LuTa₇O₁₉ (space group No. 188) by r2SCAN+rVV10 → magnetic moment 0.00 μ_B/atom